Task: estimate the OFR2 result for Ge2NiTa3Zr3 [P-62m] (remark: doubtful: it includes the strain energy of another functional's geometry).
Answer: Zr6NiGe2–Ta6NiGe2 mixing energy (P-62m endmembers as reference) 110.1 meV per atom